Calculated properties

Tetrakis(dimethylamido)hafnium adsorbed on a full inhibitor layer of methanesulfonic acid (bound by MeSO3H + OH* → CH3SO3* + H2O; 3.4 per nm²) on amorphous SiO₂ surface with an OH density of 4.1 nm⁻² (at a gas pressure of 10 Pa, in a 1.45 nm² simulation cell) was studied in transition-state theory on HSE06-D3(BJ)//r2SCAN+rVV10 (remark: not checked against measurements; one patch of a glass that a learned potential made; the adsorbed precursor has a lower state, perhaps behind a barrier; the slab has a lower form; with estimated vibrations), where its log10 of the equilibrium fractional coverage by the intact molecule, ignoring reactions (250 °C) equals -10.5. Cl on O's site in amorphous InGaZnO4 of low density (5.24 g/cm³) (at an O site originally bonded to Zn at 1.99 Å, Zn at 2.00 Å, In at 2.05 Å, In at 2.16 Å) was studied in DD-PBE0 (remark: a learned potential made the glass; not checked against measurements; one site in one model; the ion has left its site, so it's more like an interstitial near a neutral vacancy; includes a lasting rearrangement of the glass), where its transition level below conduction band (+1/-1) equals -0.20 eV.